Calculated properties

With DFT (PBEsol), we obtain for the (010) surface of Cd3Zn2S3Te2 (Cm) (6.3 Å film) an electron affinity of 3.81 eV.
With mTASK, we obtain for the (010) surface of Mg3SeTe2 (Cc) (6.7 Å film) an electron affinity of 1.83 eV.
Calculations on monoclinic Al3AsInP3(0 1 0) surface (No. 8) (t_film = 7.9 Å) with HSE06 hybrid DFT yield an electron affinity of 3.98 eV.
With r2SCAN+rVV10, we obtain for a sheet of monoclinic S3SeSnZr (No. 8) (1 monolayer) (remark: doubtful: the smearing may have much effect on the result) an electron affinity of 6.17 eV.
With HSE06 hybrid DFT, we obtain for orthorhombic O2SrZn(1 0 0) surface (No. 62) (t_film = 14.5 Å) (remark: doubtful: the cells may differ in a second way, such as a distortion that only some of them made, so their differences needn't come from the stated change) an electron affinity of 3.55 eV.
Calculations on a sheet of Ag2Cl6Hf with r2SCAN meta-GGA yield an electron affinity of 4.11 eV.
With HSE06 hybrid DFT, we obtain for tetragonal CaS2Sn(1 0 1) surface (No. 129) (t_film = 7.6 Å) an electron affinity of 3.70 eV.
With HSE06 hybrid DFT, we obtain for a sheet of MnTeMoO6 (P21212) (1 layer) (remark: not the ground state) an electron affinity of 4.52 eV.
Calculations on tetragonal B4CO4(1 1 0) surface (No. 82) (t_film = 12.1 Å) with HISS yield an electron affinity of 2.00 eV.
Calculations on the (010) surface of BeCd2SeTe2 (Imm2) (4.3 Å film) with DFT (PBEsol) yield an electron affinity of 3.25 eV.
Calculations on the (100) surface of ZnTa2O6 (Imm2) (11.3 Å film) with HISS yield an electron affinity of 2.58 eV.
With r2SCAN+D3(BJ)-ATM, we obtain for orthorhombic CdO3Sn(1 0 0) surface (t_film = 5.6 Å) an electron affinity of 4.90 eV.
With r2SCAN meta-GGA, we obtain for a sheet of ZnMoF6 (C2/m) (1 layer) an electron affinity of 6.00 eV.
Calculations on tetragonal CdTe5Zn4(1 0 0) surface (No. 82) (t_film = 9.7 Å) with HSE06 hybrid DFT yield an electron affinity of 3.62 eV.
Calculations on the (11-20) surface of RbLi2BiCl6 (R-3) (9.9 Å film) with r2SCAN meta-GGA (remark: doubtful: the cell's symmetry or starting geometry may have kept it from a lower structure) yield an electron affinity of 3.55 eV.
Calculations on a sheet of monoclinic Mo2S5Se5W3 (No. 8) (1 monolayer) with HSE06+D3(BJ) (remark: doubtful) yield an electron affinity of 3.71 eV.